DFT results

Calculations on KCo2Se2 (space group I4/mmm) (no spin) with DFT (r2SCAN) yield a formation energy per atom of -0.42 eV per atom. Calculations on Sc3CO2 (space group C2/m) with DFT (r2SCAN) yield a formation energy per atom of -2.56 eV per atom. Calculations on Ag2SnF7 (space group C2/c) with r²SCAN+rVV10 yield a formation energy per atom of -1.97 eV per atom. With DFT (r2SCAN), we obtain for Fe13Pt3 (space group Pm-3m) a formation energy per atom of -0.16 eV per atom. With DFT (r2SCAN), we obtain for Ca2Ir2Ge (space group Immm) a formation energy per atom of -0.64 eV per atom. With r²SCAN+U+rVV10, we obtain for PbCeV2O8 (space group I-4m2) a formation energy per atom of -2.57 eV per atom. Calculations on Pr5Co19B6 (space group P6/mmm) with DFT (r2SCAN) yield a formation energy per atom of -0.14 eV per atom. Calculations on Ga2IrO6 (space group Pnnm) with DFT (r2SCAN) yield a formation energy per atom of -1.36 eV per atom.